Computed values

At the RPBE level, C diffusion along the Σ5(310)[001] STGB in fcc Ir (remark: the same calculation in r2SCAN missed its lab check) shows a C_i migration barrier, [001] direction of 0.70 eV and a C_i migration barrier, [1-30] direction of 0.96 eV.
At the HSE06//r2SCAN+rVV10 level, the removal of one surface atom as SiF4(g) on α-quartz SiO2(0001) with 9.7 F per nm², after replacing 4.2 O per nm² by 2 F each (1.44 nm² cell) (remark: not checked against measurements; an upper bound) shows an E_removal (easiest site found, any ligands from the surface) of 1.07 eV.
At the HSE06 level, a bromine substitutional on oxygen in bixbyite In2O3 (charge +2, spin 1/2, about C1 symmetry, nucleus: O with 4 In at 2.27 to 2.54 Å and 1 Br at 2.36 Å, with the most spin) shows a spin-up minus spin-down p occupation in the atom's PAW sphere of 0.541 electrons.
According to PBEsol, perovskite BaTiO3 with 2 Nd for Ba and 2 Al for Ti in 8 formula units (one quasi-random cell, stress-free) (remark: not checked against measurements) has a total energy minus the combined energy of 0.75 BaTiO3 and 0.25 NdAlO3, each in the perovskite structure of 162.9 meV per formula unit.
At the r2SCAN with semicore states level, an O atom (bonded to 1 In and 2 Ga at 1.85 to 2.19 Å) in amorphous InGaZnO_x (In/Ga/Zn molar ratio 2/3/1) (defect-free, melt-quenched sample 3) (remark: such values missed their lab check; a learned potential made the glass) shows a ¹⁷O quadrupole coupling C_Q (eQV_zz/h) of 5.78 MHz.
At the RPBE//rev-vdW-DF2 level, CH2CHCH adsorbed on Si-terminated IrSi(011) (b < a < c) precovered with 15.3 Si nm⁻² (supercell area of 1.57 nm²) (remark: the same calculation in rev-vdW-DF2 missed its lab check on clean surfaces; the surface itself rearranges; an adsorbed state may be short-lived; the layer is metastable) shows an E_f (vs. CH4(g), H2(g)) of 3.11 eV and a ΔΔE_ads vs. clean surface (positive = weaker binding) of -0.29 eV.
At the HISS level, interstitial O near the interface of amorphous ZrO2 on amorphous Al2O3 (4.4 Å into the amorphous ZrO2 from interface 2, bonded to 2 O + 1 Zr at charge +2, bonded to 3 Zr at charge -2) (remark: one site in one model; a metastable level in HSE06; includes a wider rearrangement of the stack; the defect moves or rebonds away from this site; its depth differs with its charge; the same calculation in HSE06 missed its lab check) shows a (-1/-2) charge transition level above the VBM of amorphous ZrO2 of 2.09 eV.
According to ωB97X-D3(BJ), the formation of BCl2 and GeH3Cl from BCl3 and GeH3 via gas-phase abstraction has a length of the reacting B–Cl bond in the first reactant of 1.74 Å, a Mayer bond order of the first reactant's reacting boron–chlorine bond of 1.33 and a Hirshfeld atomic charge on boron in reactant 1 of 0.16 e.
According to HISS, a defect pair of the oxygen interstitial and the oxygen interstitial in beta-Si3N4 [P63/m] (net magnetization 0 μB (q = 0), 1 μB (q = -1), metastable geometry for q = -1) (remark: a lower electronic state was found; such barriers missed their lab check, and real ones can be far lower) has a classical hole capture barrier at charge -1 from the configuration coordinate diagram of 0.30 eV and a Marcus activation energy for hole capture by the defect in charge state -1 of 0.19 eV.
At the rev-vdW-DF2 level, PtSSe stacked AbC BaC on a PtSe2 layer, its S side down and Se side up (S-Pt-Se) (stacking listed bottom to top, anions in uppercase, layers strained to a common in-plane lattice constant) (remark: not checked against measurements) shows an out-of-plane potential difference (top minus bottom, in vacuum) of 354.5 mV, an interlayer shear mode (SM) frequency for rigid layers of 19.9 1/cm and an interlayer breathing frequency ω_LB in the rigid-layer model of 29.5 1/cm.
At the HSE06 on r2SCAN geometries level, an O atom (neighbours Zn at 2.04 Å (which has 4 O), In at 2.07 Å (4 O), In at 2.19 Å (5 O); 2.4 Å from the defect) at an O vacancy holding one H (charge 0; as H on metal; the missing O was bonded to 3 In; nearest metals In at 2.0 Å, In at 2.3 Å, Zn at 2.8 Å, In at 2.8 Å and Zn at 3.2 Å) in amorphous In-Zn oxide (In:Zn = 1:1) (remark: not checked against measurements; a learned potential made the glass; it may ionize in a larger cell; this form is never the stable one in HSE06) shows an isotropic component of the ¹⁷O hyperfine tensor of -73.0 MHz, a ¹⁷O HFC tensor principal value of least magnitude of -51.0 MHz, an intermediate-magnitude principal value of the ¹⁷O hyperfine tensor of -52.0 MHz and a largest-magnitude principal value of the ¹⁷O hyperfine tensor of -115 MHz.
According to PBEsol, the band of the antisymmetric Ga-N stretch of N bonded to three Ga and Hf (the 3rd highest in wavenumber of 3 such; one mode per cell) at the reacting site after the step HfCl4 → HfCl3* + Cl* on bare GaN(10-10) (1.0 nm² cell) (remark: the product may have lower forms) has a mean length of the bonds involved in the stretch of 1.996 Å.
According to B3LYP-D4/C-PCM, the second intermediate of Ti-O bond breaking in the aqueous etching of TiO2 by HF (modeled with the Ti(OH)3-OTi(OH)3 cluster) (no further explicit waters, etchant at 1 mol/L, a path on which the metal first binds the new group; at this point: with the bond whole and a new group other than water on the metal) has a Ti–O(leaving group) distance of 2.245 Å, a length of the new Ti-F bond of 1.836 Å and a new bond–leaving group bond angle of 79 degrees.
According to r2SCAN, an added Ir atom in a-La2O3 (q = +2, average of the lowest-energy sites of the cells) (remark: this method missed its lab check; a learned potential made the glass) has a nearest-neighbour distance from Ir of 1.96 Å.
At the rev-vdW-DF2 level, the decomposition of adsorbed SiFI3 to adsorbed SiI3 and adsorbed F on the silicon-terminated (10-11) face of hexagonal MoSi2 (remark: this method missed its lab check) shows an E_a from the adsorbed reactant of 0.99 eV and a transition-state energy relative to the gas-phase reactant of 0.30 eV.
At the LC-ωPBE-D3(BJ)/SMD//B3LYP-D4 with no outer waters level, the aqueous conversion of [Ce(C2H5NO2)2(OH)2(H2O)4]²⁺ (dodecahedral, singlet, ligand bound by 2 carboxyl O, protonated at amine N ×2) to [CeO(C2H5NO2)2(H2O)3]²⁺ (octahedral, singlet, ligand bound by 2 carboxyl O, protonated at amine N ×2) (balanced by liquid water; ligand, in any protonation state: glycinate) (remark: not checked against measurements) shows a standard ΔG at 25 °C of -30.3 kJ mol⁻¹.